First-principles data

Within isotropic Eliashberg theory in r2SCAN, Li4IrN2 (lithium iridium nitride) (space group P63/mmc) is found to have an isotropic Eliashberg Tc (r2SCAN) of 0.0 K. Within DFT (r2SCAN), ThIrSb (space group Pnma) is found to have a phonon mean-free-path at a normalised accumulated thermal conductivity of 0.5 at 300 K (Peierls–Boltzmann equation, r²SCAN) of 15.3 nm and a Γ_4ph/Γ_total of heat-carrying phonons at 300 K (r2SCAN, BTE) of 11.0 %. CaZrAs2O8 (space group I-4m2) was studied in an optimally tuned hybrid with spin-orbit coupling, where its calculated E_gap equals 6.8 eV. Within DFT (r2SCAN), Co2CaGeO6 (space group C2/m) is found to have an atomic volume of 11 A^3/atom.